Calculations on a neutral gallium-site vacancy in MgPt2Ga [I4/mmm, no. 139] (relative to the pure elements, supercell of 32 atoms) with HSE06 (remark: doubtful: it includes the strain energy of another functional's geometry) yield an E_f of 1.43 eV. Calculations on a neutral phosphorus-site vacancy in Y8GeP3S4 [R-3m, no. 166] (relative to the pure elements, supercell of 32 atoms) with SevenNet-l3i5 (machine-learned potential) yield an E_f of 3.94 eV. With r2SCAN, we obtain for neutral zinc on the gold site (site 2 of 3) in Ba2Au4ZnGe3 [P-4m2, no. 115] (relative to the pure elements, supercell of 30 atoms) an E_f of 0.15 eV. With PBEsol, we obtain for neutral hafnium on the vanadium site (site 2 of 2) in HfV3C4 [R-3m, no. 166] (relative to the pure elements, supercell of 32 atoms) an E_f of -0.32 eV. Calculations on a neutral Ni vacancy in CaLaPt2Ni6B2 [P6/mmm] (36-atom cell, from the pure elements) with PBEsol yield an E_f of 2.01 eV. With LDA, we obtain for a neutral arsenic-site vacancy (site 1 of 2) in Sn4As3S [Cmmm, no. 65] (relative to the pure elements, supercell of 32 atoms) (remark: doubtful: it includes the strain energy of another functional's geometry) an E_f of 1.00 eV. Calculations on a neutral strontium-site vacancy in LiSr4B3N6 [Im-3m, no. 229] (relative to the pure elements, supercell of 28 atoms) with r2SCAN+D3(BJ)-ATM yield an E_f of 7.13 eV. With r2SCAN, we obtain for a neutral aluminum-site vacancy (site 3 of 5) in ordered AlP0.8Sb0.2 [Cm, no. 8] (relative to the pure elements, supercell of 50 atoms) an E_f of 3.42 eV. With HSE06, we obtain for neutral gold on the rhodium site (site 1 of 2) in La5Rh2Au [Fmmm, no. 69] (relative to the pure elements, supercell of 32 atoms) (remark: doubtful: it includes the strain energy of another functional's geometry) an E_f of 0.45 eV. With PBEsol, we obtain for a neutral Pt vacancy in FePtPdNi5 [P4/mmm] (32-atom cell, from the pure elements) an E_f of 1.48 eV. With BEEF-vdW, we obtain for a neutral magnesium-site vacancy in Ca6MgGa [I4/mmm, no. 139] (relative to the pure elements, supercell of 32 atoms) (remark: doubtful: it includes the strain energy of another functional's geometry) an E_f of 0.37 eV. With HSE06, we obtain for a neutral sulfur-site vacancy (next to 1 Bi and 5 Sr) in Sr3BiS4 [I4/mmm, no. 139] (relative to the pure elements, supercell of 32 atoms) (remark: doubtful: it includes the strain energy of another functional's geometry) an E_f of 2.40 eV. With SevenNet-l3i5 (machine-learned potential), we obtain for a neutral H interstitial in Si11C3 [Cm] (42-atom cell, C-rich) an E_f of 0.44 eV. With WC, we obtain for a neutral Fe vacancy in LaFeSi3 [I4mm] (25-atom cell, from the pure elements) (remark: doubtful: it includes the strain energy of another functional's geometry) an E_f of 2.09 eV. With r2SCAN+D3(BJ)-ATM, we obtain for a neutral zinc-site vacancy (next to 4 S) in ordered Cd0.5Zn0.5S0.75Se0.25 [P2, no. 3] (relative to the pure elements, supercell of 32 atoms) (remark: doubtful) an E_f of 4.35 eV. With r2SCAN, we obtain for a neutral nitrogen-site vacancy (site 2 of 3) in Zr3Nb2MoN6 [P-6m2, no. 187] (relative to the pure elements, supercell of 48 atoms) an E_f of 3.27 eV.